Simulation summary

Calculations on I41/amd Zr9S2(110) on Fm-3m NiSi2(110) with r2SCAN+rVV10 yield a work of separation (WoS) of 3.77 J/m^2, a shortest interatomic distance across the interface of 2.55 Å and a V_CPD of -1.29 eV. With r2SCAN+rVV10, we obtain for HfS₂(0001) on GdInO₃(112̄0) a work of separation (WoS) of 0.36 J/m^2, a shortest interatomic distance across the interface of 2.74 Å and an interface dipole (ID) of -0.39 eV. Calculations on RbTbSe₂(101̄4) on BeO₂H₂(101) with r2SCAN+rVV10 yield a work of separation (WoS) of 0.56 J/m^2, a shortest interatomic distance across the interface of 2.32 Å and an interface dipole (ID) of 0.41 eV. With r2SCAN+rVV10, we obtain for rhombohedral Ga₂O₃(0001) on ScAlO₃(110) a work of separation (WoS) of 2.01 J/m^2, a shortest interatomic distance across the interface of 1.89 Å and an interface dipole (ID) of 1.04 eV. With r2SCAN+rVV10, we obtain for a film of Pb(001) on graphite-type C(0001) (remark: this method failed its lab check) an interfacial cleavage energy of 0.33 J/m^2, a W_adh (upper limit 2 × metal surface energy) of 0.33 J/m^2 and an equilibrium contact angle of 107 deg. Experiment gives Pb on C (graphite) a work of adhesion of 0.075 J/m² (liquid metal, contact angle). With r2SCAN+rVV10, we obtain for InGaO₃(101̄2) on InGaSb₂(100) [zincblende (110)] a work of separation (WoS) of 0.90 J/m^2, a shortest interatomic distance across the interface of 1.89 Å and an interface dipole (ID) of 1.11 eV. Calculations on P-4m2 InGaSb2(100) [zincblende (110)] on I-42d ZnSnSb2(110) with r2SCAN+rVV10 yield an interfacial separation energy per unit area of 1.27 J/m^2, a shortest interatomic distance across the interface of 2.60 Å and an interfacial dipole step Δ_dip of -0.02 eV. Calculations on Pm-3m NiAl(110) on C2/m Sr2Ru3O10(100) with r2SCAN+rVV10 yield a work of separation (WoS) of 2.10 J/m^2, a shortest interatomic distance across the interface of 1.71 Å and a V_CPD of 0.70 eV.